Computed values

HSE06-D3(BJ)//r2SCAN+rVV10 run on a-HfO2 with an OH site density of 6.7 sites/nm², reaction O-[C6H15Si]* + Hf(NMe2)4 → O-Hf(NMe2)3* + [C6H15Si]NMe2 (Hf(NMe2)4 = tetrakis(dimethylamido)hafnium) at a full inhibitor layer of butyl(dimethylamino)dimethylsilane (bound by SiMe2(nBu)(NMe2) + H* → SiC6H15* + C2H7N; 2.5 per nm²), less one molecule per cell,, cell footprint 1.19 nm² (remark: not checked against measurements; from a constrained structure, not a true saddle; one patch of a glass that a learned potential made) finished: apparent barrier (transition state vs. separated reactants) = 1.26 eV, activation energy from the adsorbed state = 1.90 eV